Computed values

Compound & Space group & Case & Functional & Remark & E_f [eV] \\
\hline
C5Si & No. 156 & neutral C interstitial (C_i), under +0.75% of biaxial strain in the (0001) plane ({111} on the underlying cubic axes), 54-atom cell, Si-rich & GGA-PBEsol & - & 4.59 \\
ZnTe & P63mc & neutral Te vacancy (site 1 of 3), 36-atom cell, Te-rich & PET-OMAD-S (machine-learned potential) & - & 3.00 \\
SnSi5Ge6 & Cm & neutral Si vacancy (site 2 of 5), 36-atom cell, from the pure elements & GGA-PBE & - & 2.57 \\
Al2NP & No. 156 & neutral Al monovacancy (VAl) (3-fold site), 36-atom cell, from the pure elements & PBE+D4 & doubtful: it includes the strain energy of another functional's geometry & 3.26 \\
Mo2SSe2Te & No. 156 & neutral antisite Se on the Te sublattice (SeTe), 24-atom cell, from the pure elements & PBE+D3(BJ) & - & -0.75 \\
Zr4C3N & No. 166 & neutral O interstitial (O_i), 32-atom cell, from the pure elements & GGA-PBE & - & 0.89 \\
GaIn2S4 & No. 156 & neutral In monovacancy (VIn) (4-fold site), 28-atom cell, from the pure elements & r2SCAN+rVV10 & doubtful: it includes the strain energy of another functional's geometry & -1.23 \\
Cu2AgCo & No. 25 & neutral C interstitial (C_i), 32-atom cell, from the pure elements & GGA-PBEsol & - & 0.89 \\
ScTaO4 & C2/c & neutral O vacancy (4-fold site), 24-atom cell, from the pure elements & GGA-PBE & - & 5.57 \\
Hg2SSe & No. 115 & neutral antisite Hg on the S sublattice (HgS), 32-atom cell, from the pure elements & LDA & - & 2.07 \\
PtPdSe2S2 & P-1 & neutral Se-on-Pt antisite (site 2 of 2), 24-atom cell, from the pure elements & TPSS & doubtful: it includes the strain energy of another functional's geometry & 1.52 \\
STO & No. 38 & neutral O monovacancy (VO) (site 1 of 2), 40-atom cell, from the pure elements & GGA-PBEsol & - & 5.28 \\